DFT results

crystal; system; method; remark; result
α-cristobalite SiO2(101) surface with 4.9 single silanol groups per nm²; "O atom (in C6H20HfN3O3Sn; bonded to Hf and Sn; accepting an H bond from O) of the adsorbed product of the step Sn-O-H* + Hf(NMe2)4 → Sn-O-Hf(NMe2)3* + HNMe2 (earlier: SnCl4 binds at O-H and loses Cl as HCl, then H2O replaces the grafted group's Cl with OH, releasing HCl (three times)), coverage 0.61 per nm²"; PBEsol ΔSCF on r2SCAN+rVV10 geometries; "its lab check passed, but had no case like this; the product may have lower forms"; "core-level O 1s binding energy (from the vacuum level of the adsorbate-free surface, calibrated to one measured line) 535.99 eV; core-level O 1s binding-energy shift (relative to the substrate's own line) -1.95 eV"
amorphous HfO2 between TiN(001) electrodes; "O atom (bonded to 1 Ti at 2.23 Å and 4 Hf at 2.27 to 2.52 Å; 2.2 Å into the amorphous HfO2 from the electrode's outer plane) in a stack"; r2SCAN ΔSCF; "atoms' shifts narrowly missed their lab check; one small model of the interface; the stack has a lower, rebuilt form; the oxide's binding energies are probably too high"; core-level O 1s binding energy (from the Fermi level, calibrated to one measured line) 531.28 eV